PET-MAD-S 1.6 (machine-learned potential) predicts that Al3 As1 Ga3 P5 (space group Pmm2, #25) (uniaxial [100] strain of +1%, laterally clamped) has a strain energy of 0.959 meV/atom and a uniaxial stress (+ tensile, − compressive) of 1.450 GPa.